[r2SCAN] Mg₃NSb in Pm3̄m: mean atomic volume = 16.3 Å^3/atom
[PBEsol] Zn₂IrMg in I4/mmm (remark: without LO-TO splitting): top zone-centre optical mode = 305 cm⁻¹
[rev-vdW-DF2] Al7PSb6 in I-4m2 (remark: doubtful: it includes the strain energy of another functional's geometry): E_form = -0.20 eV atom⁻¹
[PBEsol] Pt₂TiMg in P4/mmm: mean atomic volume = 15.2 Å^3/atom
[r2SCAN] Pt₃NiCa₂ in R3̄m: DOS within ~0.2 eV of E_F = 0.729 states/eV per atom
[r2SCAN] Si in Ia-3, +3% uniaxial strain along [001], other dimensions held: elastic strain energy = 9.919 meV/atom, σ (uniaxial, tension positive) = 5.697 GPa
[LDA] ordered ZnSe₀.₇₅Te₀.₂₅ in R3m: elastic tensor component C13 = 39.49 GPa, elastic tensor component C33 = 121.0 GPa, elastic tensor component C44 = 25.68 GPa, ν (Hill average) = 0.305, polycrystalline longitudinal sound velocity = 4.341 km/s, S-wave velocity of the polycrystalline material = 2.299 km/s
[HSE06] In₅Mg₃Pt₄ in P4̄3m: B_0 = 93 GPa
[SCAN+rVV10] ZnS in R3m, +1.5% biaxial strain in the (0001) plane: theoretical minimum vertical band gap = 2.431 eV [observed: unstrained ZnS (zincblende, F-43m): band gap 3.68 eV (300 K)]
[r2SCAN] Bi₂SnIn₂ in C2/m, (100) in-plane biaxial strain of -1%: softest optical mode frequency at q = 0 (negative if unstable) = 15.63 cm⁻¹
[MACE-MPA-0 (machine-learned potential)] Hf₄CN₃ in P4/mmm: shear modulus (VRH average) = 160.4 GPa, isotropic Young's modulus in the Voigt–Reuss–Hill (VRH) scheme = 405.7 GPa, elastic tensor component C11 = 502.5 GPa, elastic tensor component C12 = 199.0 GPa, elastic tensor component C13 = 164.4 GPa, elastic tensor component C33 = 526.6 GPa
[PET-OMat-S (machine-learned potential)] AlGa₂InSb₄ in Amm2: elastic Debye temperature θ_D = 229.4 K